First-principles data

orthorhombic BaNiF4 [Cmc21] | PBEsol (remark: doubtful) | conduction-band effective mass 1.66 mₑ
LaYV2O8 [I-4m2] | r²SCAN | conduction-band effective mass 1.22 mₑ
Sn4Se5S3 [Cm], +4.5% uniaxial strain along [001], other dimensions held | PBE+D3(BJ) (remark: doubtful) | conduction-band effective mass 0.45 mₑ
tetragonal K2CaH2Br2 [P4/mmm] | PBE+D3(BJ) | conduction-band effective mass 0.83 mₑ
hexagonal HgZnS2 [P63mc] | PBEsol+D3(BJ)+U | conduction-band effective mass 0.07 mₑ
orthorhombic Cd2Hg2ZnS5 [Imm2] | PBEsol | conduction-band effective mass 0.06 mₑ
hexagonal AlBNAs [P-6m2], -0.5% biaxial strain in the (0001) plane | LDA | conduction-band effective mass 0.23 mₑ
orthorhombic Sr2HfPbO6 [Amm2] | PBEsol | conduction-band effective mass 0.25 mₑ
monoclinic ZrO2 [P21/c], -3% biaxial strain in the (001) plane | PBEsol | conduction-band effective mass 1.93 mₑ
WMoS4, two-dimensional crystal, -0.75% uniaxial strain along a shortest lattice vector | PBEsol (remark: doubtful) | conduction-band effective mass 0.45 mₑ
trigonal Pb3MgNb2O9 [P-3m1] | revPBE | conduction-band effective mass 0.34 mₑ
anatase TiO2, +0.5% biaxial strain in the (110) plane | PBEsol | conduction-band effective mass 0.57 mₑ; vs measured: unstrained TiO2 (anatase, I41/amd): electron mass = 1 m_e (smallest effective mass, slightly oxygen-deficient)
rhombohedral SnC [R3m] | PBEsol | conduction-band effective mass 0.08 mₑ
monoclinic GePb2O6 [C2] | AM05 | conduction-band effective mass 0.19 mₑ
tetragonal Sr3HfTi2O9 [P4/mmm], +1.2% uniaxial strain along [001] | PBEsol | conduction-band effective mass 0.61 mₑ
monoclinic CdZn5S3Se3 [Cm] | PW91 | conduction-band effective mass 0.14 mₑ
trigonal CdZnS2 [P3m1], +1.5% biaxial strain in the (0001) plane | PBE | conduction-band effective mass 0.14 mₑ
tetragonal YNbO4 [P-4m2] | rSCAN (remark: doubtful) | conduction-band effective mass 0.68 mₑ
rock-salt CsF [Fm-3m] | PBEsol | conduction-band effective mass 0.40 mₑ
monoclinic SnGe6SeTe6 [Cm], +4.5% uniaxial strain along [100] | PBE | conduction-band effective mass 0.24 mₑ
hexagonal Hf3Si3N8 [P-6] | PBE | conduction-band effective mass 0.53 mₑ
tetragonal SnHfO4 [P-421m], +1.5% uniaxial strain along [110] | PBEsol | conduction-band effective mass 0.38 mₑ
Sn2Zn2S3Se [P3m1] | PBEsol | conduction-band effective mass 0.47 mₑ
monoclinic AuScO3 [C2/c] | PBE | conduction-band effective mass 1.22 mₑ
BaSrZr2O6 [Fm-3m], -2.4% biaxial strain in the (001) plane | LDA | conduction-band effective mass 0.46 mₑ
orthorhombic KScHf2O6 [Pmm2], on the lattice of KScTi2O6 | r²SCAN | conduction-band effective mass 0.91 mₑ
hexagonal BP [P-6m2], +2% biaxial strain in the (0001) plane, other dimensions held | r²SCAN | conduction-band effective mass 0.34 mₑ; vs measured: unstrained BP (zincblende, F-43m): electron mass = 0.67 m_e (300 K)
tetragonal HfSn5N8 [I-4] | PBE | conduction-band effective mass 0.11 mₑ
hexagonal SnMgS2 [P-6m2] | rev-vdW-DF2 | conduction-band effective mass 0.25 mₑ
monoclinic As2Se3 [C2/m], +2% uniaxial strain along [001], other dimensions held | LDA | conduction-band effective mass 0.21 mₑ; vs measured: unstrained As2Se3 (phase not stated): electron mass = 0.36 m_e
monoclinic Mg2HfSiO6 [Cc] | r²SCAN | conduction-band effective mass 0.46 mₑ
Ge5STe4 [Cm], +1.2% biaxial strain in the (001) plane | PBEsol | conduction-band effective mass 0.21 mₑ